DFT results

[PET-MAD-S 1.6 (machine-learned potential)] HfZrSbP in P-6m2: ΔEf = -1.20 eV per atom
[HSE] Pb5ZnSeTe5 in P3m1: ΔEf = -0.44 eV per atom
[r²SCAN] PbCdSe2 in P3m1, P = 4 GPa: directionally averaged hole effective mass (harmonic mean) = 0.840 m0
[LDA (VWN)] Ca5Au4Ga in P4/mmm (remark: doubtful): density of electronic states g(E) within roughly 0.2 eV on either side of the Fermi level = 0.696 states/eV per atom
[HSE] Ca2SnSiP4 in I-4: mean atomic volume = 24.1 A^3/atom
[v2-sregTM] SrFe2Se4 in I4/m: calculated band gap = 0.00 eV
[rVV10] ordered Zr0.2Ti0.8Se2 in P-3m1, P = 2 GPa: mean atomic volume = 22.0 A^3/atom
[BLYP] Mg2CoCuN2 in Pmmm: density of electronic states g(E) within roughly 0.4 eV on either side of the Fermi level = 0.398 states/eV per atom, maximum site-projected spin moment = 0.967 μ_B
[PBEsol0] Ga3Al3Sb2PAs3 in Cm, +1.5% uniaxial strain parallel to [100]: calculated minimum vertical band gap = 2.399 eV
[GW (G0W0@HSE06)] SiBr4 in C2/c, at 8 GPa: calculated band gap = 6.38 eV
[GGA-PBEsol] Sc3MoN4 in P2/c: mean atomic volume = 10.6 A^3/atom
[HSE] Ti4MgSiC2 in P-6m2: ΔEf = -0.75 eV per atom
[r²SCAN] TiNbC2 in P4/mmm: ΔEf = -0.90 eV per atom
[GGA-PBEsol] Ba6SnO8 in Fm-3m, +3% biaxial strain in the (001) plane, other dimensions held (remark: doubtful: two programs disagree under PBEsol): strain energy = 19.05 meV/atom
[HSE] ordered Rb0.4Na0.6Br in C2/m: calculated minimum vertical band gap = 5.020 eV
[LDA] ordered MgTe0.375Se0.625 in Cm: me* = 0.18 m0